F-43m TiPtSn(110)/F-43m NbFeSb(110) junction
functional: r²SCAN+rVV10
ideal work of separation (W_sep): 4.34 J/m²
shortest nearest-neighbour distance across the interface: 2.57 angstrom
dipole potential step across the interface: 0.640 eV

I4_1/amd Sn(101)/Pnma PdGe(111) junction, coincidence cell 2
functional: r²SCAN+rVV10
ideal work of separation (W_sep): 1.81 J/m²
shortest nearest-neighbour distance across the interface: 2.62 angstrom
ΔΦ (Sn relative to PdGe): -0.0645 eV

P6_3/mmc Ta2AlC(0001)/P6_3/mmc GaSe(0001) junction
functional: r²SCAN+rVV10
shortest nearest-neighbour distance across the interface: 2.54 angstrom
dipole potential step across the interface: 0.0350 eV

Fd-3m Si(100) covered by Pm-3m K3OI(100), coincidence cell 4
functional: r²SCAN+rVV10 with HSE06 band edges
band offset VBM(K3OI) − VBM(Si): -0.701 eV
band offset CBM(K3OI) − CBM(Si): 0.539 eV